crystal	space group	case	method	remark	result	measured
VMo7	R-3m	Hf-on-vanadium substitution, sublattice concentration 1/4	optPBE-vdW	doubtful: it includes the strain energy of another functional's geometry	substitutional energy 0.07 eV	-
Pd2AuSe3	P-3m1	neutral Pd self-interstitial, periodic cell with 36 atoms	DFT-r2SCAN	-	N(E) within ~0.4 eV of E_F 0.333 states/eV per atom	-
Ta	Im-3m	-	DFT-HSE06	-	N(E) within ~0.4 eV of E_F 1.086 states/eV per atom; shear modulus (VRH average) 65.51 GPa; E_VRH 177.5 GPa; C11 268.5 GPa; C12 170.5 GPa; C44 79.57 GPa	shear modulus 68.9 GPa, Young's modulus 186 GPa (wire), C11 260.9 GPa (single crystal, 300 K, adiabatic), C12 157 GPa (bcc), C44 82 GPa (single crystal, 300 K)
Rh5Cu(010) surface	C2/m	3.8 Å thin film	HISS	doubtful: it includes the strain energy of another functional's geometry	surface formation energy 2.40 J/m²	-
TiCrMnAl(110) surface	F-43m	4.2 Å thin film	DFT-r2SCAN	doubtful	total magnetic moment per atom 1.35 μ_B/atom	-
Ga3Al2NP4(010) surface	Cm	3.7 Å thin film	DFT-HSE06	-	E_vac − E_CBM 3.27 eV	-
ordered Sn0.125Ge0.625Si0.25	I-4	-	GFN1-xTB (tight binding)	-	C44 41.73 GPa; Poisson's ratio ν_H in the Hill approximation 0.299; theoretical Vickers hardness (H_v, empirical model) 5.174 GPa; longitudinal acoustic velocity (polycrystalline average) 5.112 km/s; transverse sound velocity v_t of the polycrystalline aggregate 2.736 km/s; Θ_D (elastic) 313.7 K	-
La2TiIr3Si4	P-4m2	neutral Si monovacancy (site 3 of 3), periodic cell with 30 atoms	DFT-r2SCAN	-	N(E) within ~0.4 eV of E_F 0.658 states/eV per atom	-
CsCdTlCl6	P312	(11-20) surface, 6.8 Å film	DFT-PBEsol	-	IP 7.37 eV	-
Cu2HgSiSeTe3	Cm	Cd substituting for Hg, 1 in 4	r2SCAN+D4	-	calculated maximum gap around the Fermi energy 0.216 eV; calculated occupied-unoccupied gap 0.216 eV	-
BaAl4O7	C2/c	Si-on-Al substitution (site 2 of 2), sublattice concentration 1/8	DFT-HSE06	-	calculated maximum gap around the Fermi energy 4.851 eV; calculated occupied-unoccupied gap 0.000 eV	-
Ca2PtAu	Amm2	neutral Ca monovacancy (next to 3 Au and 4 Pt), periodic cell with 24 atoms	DFT-r2SCAN	-	mean outward relaxation of the nearest neighbours around the defect 0.057 Å; largest displacement magnitude among host-lattice atoms 0.130 Å	-